Computed values

With DFT-PBEsol, we obtain for AgSb (space group No. 11) a mean atomic volume of 21.8 Å3/atom. With DFT-PBEsol, we obtain for Sc₆MnGa₅ (space group No. 71) a mean atomic volume of 17.5 Å3/atom. Calculations on LaSnO (space group P4/nmm) with DFT-r2SCAN yield a mean atomic volume of 23.5 Å3/atom. With DFT-PBEsol, we obtain for Pb₈Te (space group No. 139) a mean atomic volume of 30.0 Å3/atom. With PET-OMat-S (machine-learned potential), we obtain for YZn₂Ga (space group No. 194) a mean atomic volume of 19.1 Å3/atom. Calculations on LaZnRhGe2 (space group I-4m2) with r2SCAN+SOC yield a mean atomic volume of 18.9 Å3/atom. With EAM (force field), we obtain for CoNi₃ (space group No. 166) a mean atomic volume of 11.0 Å3/atom. Calculations on Al₂SiTe (space group No. 122) with DFT-HSE06 yield a mean atomic volume of 26.3 Å3/atom. Calculations on La5YP2As4 (space group C2/m) with DFT-r2SCAN yield a mean atomic volume of 28.3 Å3/atom. With HSEsol, we obtain for Ni₆TiSiGe₃ (space group No. 187) a mean atomic volume of 12.0 Å3/atom. With DFT-PBEsol, we obtain for Mn₆AlGa₂B₆ (space group No. 12) a mean atomic volume of 9.0 Å3/atom. With r2SCAN+SOC, we obtain for Ta₃Au₂ (space group No. 139) a mean atomic volume of 17.5 Å3/atom. Calculations on MoCo₂Cu (space group No. 139) with SevenNet-l3i5 (machine-learned potential) yield a mean atomic volume of 12.1 Å3/atom. Calculations on VAu₅ (space group No. 10) with optPBE-vdW yield a mean atomic volume of 17.8 Å3/atom. With MACE-MPA-0 (machine-learned potential), we obtain for HfZrW4 (space group F-43m) a mean atomic volume of 18.7 Å3/atom. With DFT-r2SCAN, we obtain for CaSb (space group No. 194) a mean atomic volume of 32.6 Å3/atom.